Simulation summary

Within PBE, HfTiN2 (space group P4/mmm) is found to have a cell parameter a of 3.128 Å, a c-axis length of 13.23 Å, a density of 9.792 g cm⁻³ and a mean nearest-neighbor separation of 2.132 Å. Within PET-MAD-S 1.6 (machine-learned potential), B1 AlP is found to have a G_Hill of 65.23 GPa, an isotropic Young's modulus in the Voigt–Reuss–Hill (VRH) scheme of 162.1 GPa, an elastic modulus C11 of 200.5 GPa, an elastic modulus C12 of 56.88 GPa and an elastic modulus C44 of 61.16 GPa. Pb2SnZr3O9 (space group P-3m1) was studied in r²SCAN, where its orientationally averaged effective hole mass (harmonic average) equals 0.531 m0. monoclinic ordered W0.5Mo0.5Se1.75Te0.25 (space group Cm) was studied in r2SCAN+rVV10, where its volume per atom equals 21 Å3/atom. tetragonal LiInO (space group P4/mmm) (+1.6% biaxial strain in the (110) plane) was studied in LDA, where its density of states N(E) averaged over approximately E_F ± 0.2 eV equals 0.153 states/eV per atom, its strain-induced change in total energy equals 3.424 meV/atom and its average of the two in-plane principal stresses (tension taken as positive) equals 2.717 GPa. WMoS3Se (space group P3m1) was studied in GFN1-xTB (tight binding) (remark: doubtful: it relaxed to a cell whose proportions differ from the given one's by over 8%), where its volume per atom equals 18 Å3/atom. Within r2SCAN+rVV10, rhombohedral In2SnTe4 (space group R-3m) is found to have a computed bandgap energy of 0.0 eV. trigonal ordered W0.125Mo0.875N (space group P3m1) (-0.5% biaxial strain in the (0001) plane) was studied in r²SCAN, where its cell parameter a equals 5.710 Å, its c-axis length equals 5.659 Å, its density equals 10.06 g cm⁻³, its mean nearest-neighbor separation equals 2.138 Å, its shortest N–neighbor distance in the first coordination shell equals 2.111 Å and its longest N–neighbour distance in the first coordination sphere equals 2.215 Å.